tetragonal ordered Ge0.5Si0.5S2 (I-4)
functional: r2SCAN+rVV10
binding energy of a hydrogen-like donor: 215.3 meV
orbital radius of a hydrogen-like donor: 4.4 Å
static permittivity that screens a point charge: 7.8

orthorhombic GaMg2N4Sb (Pmn2_1)
functional: r²SCAN
binding energy of a hydrogen-like donor: 35.9 meV
orbital radius of a hydrogen-like donor: 22.0 Å
static permittivity that screens a point charge: 9.1

melilite-type Be2GeO7Y2
functional: r²SCAN
binding energy of a hydrogen-like donor: 73.5 meV
orbital radius of a hydrogen-like donor: 8.2 Å
static permittivity that screens a point charge: 12.1

tetragonal Rb2S4SnZn (I-4)
functional: r²SCAN
binding energy of a hydrogen-like donor: 92.8 meV
orbital radius of a hydrogen-like donor: 9.0 Å
static permittivity that screens a point charge: 9.1

scheelite-type GeO4Th
functional: r²SCAN
binding energy of a hydrogen-like donor: 39.6 meV
orbital radius of a hydrogen-like donor: 9.7 Å
static permittivity that screens a point charge: 18.7

rhombohedral HfMgN2 (R-3m)
functional: r²SCAN
binding energy of a hydrogen-like donor: 4.3 meV
orbital radius of a hydrogen-like donor: 41.1 Å
static permittivity that screens a point charge: 40.7

monoclinic ordered AgInTe1.5Se0.5 (C2)
functional: r2SCAN+rVV10
binding energy of a hydrogen-like donor: 5.9 meV
orbital radius of a hydrogen-like donor: 100.7 Å
static permittivity that screens a point charge: 12.1

Mg2Cd2Te3Se (P-4m2)
functional: r2SCAN+rVV10
binding energy of a hydrogen-like donor: 28.4 meV
orbital radius of a hydrogen-like donor: 29.2 Å
static permittivity that screens a point charge: 8.7

orthorhombic ordered Mg0.8Zn0.2Se (Cmc2_1)
functional: r²SCAN
binding energy of a hydrogen-like donor: 59.9 meV
orbital radius of a hydrogen-like donor: 16.7 Å
static permittivity that screens a point charge: 7.2

monoclinic Ca2CdSe3 (Cc)
functional: r2SCAN+rVV10
binding energy of a hydrogen-like donor: 96.9 meV
orbital radius of a hydrogen-like donor: 10.8 Å
static permittivity that screens a point charge: 7.0

tetragonal Ga2GeS (I-42d)
functional: r2SCAN+rVV10
binding energy of a hydrogen-like donor: 5.6 meV
orbital radius of a hydrogen-like donor: 85.9 Å
static permittivity that screens a point charge: 15.0

monoclinic BiO3Sc (C2/c)
functional: r²SCAN
binding energy of a hydrogen-like donor: 8.9 meV
orbital radius of a hydrogen-like donor: 23.6 Å
static permittivity that screens a point charge: 34.7

monoclinic CdTe3Zn2 (Cc)
functional: r2SCAN+rVV10
binding energy of a hydrogen-like donor: 13.4 meV
orbital radius of a hydrogen-like donor: 51.1 Å
static permittivity that screens a point charge: 10.5

monoclinic GaK3O3 (C2/m)
functional: r²SCAN
binding energy of a hydrogen-like donor: 151.0 meV
orbital radius of a hydrogen-like donor: 6.5 Å
static permittivity that screens a point charge: 8.1

orthorhombic BaCs2Nb2O7 (Fmm2)
functional: r²SCAN
binding energy of a hydrogen-like donor: 104.6 meV
orbital radius of a hydrogen-like donor: 3.7 Å
static permittivity that screens a point charge: 19.9

Bi2In3S7 (C2/m)
functional: r2SCAN+rVV10
binding energy of a hydrogen-like donor: 8.3 meV
orbital radius of a hydrogen-like donor: 27.1 Å
static permittivity that screens a point charge: 33.0